DFT results

one Ag atom on free-standing monolayer 1H-MoS2 with one S vacancy in the upper face (where it lands from below) was studied in r²SCAN+rVV10, where its electrons lost by Ag according to Bader charge analysis equals 0.56 e, its Hirshfeld moment on Ag equals 0.00 Bohr magnetons, its net spin magnetization equals 1 Bohr magnetons and its shortest Ag-S distance equals 2.60 Å. Within DFT-r2SCAN, vacancy-mediated migration of Ag in molybdenum silicide MoSi₂ (space group I4/mmm) (occupying the Si lattice site, associated with a missing Si atom) is found to have a Bader charge on Ag at the saddle point of -0.44 e, a m_Ag at the TS of 0.0 Bohr magnetons, a transition-state relaxation volume of 6.6 Å3, a closest Ag-Si contact in the saddle-point configuration of 2.51 Å and a closest Ag-Mo contact in the saddle-point configuration of 2.71 Å. Within DFT-r2SCAN, Ag on Zr's site in ZrN (space group Fm-3m) is found to have a QTAIM atomic charge q(Ag) of 0.45 e, an Ag site moment, m(Ag) of 0.0 Bohr magnetons, a relaxation volume of 2.5 Å3 and a minimum Ag-N distance of 2.42 Å. Ag adatom on freestanding O-doped divacancy graphene with 4 O atoms substituted at the vacancy edge (relaxed adsorption geometry) was studied in r²SCAN+rVV10, where its electrons lost by Ag according to Bader charge analysis equals 0.05 e, its Hirshfeld moment on Ag equals 0.85 Bohr magnetons, its net spin magnetization equals 1 Bohr magnetons and its shortest Ag-O distance equals 2.99 Å.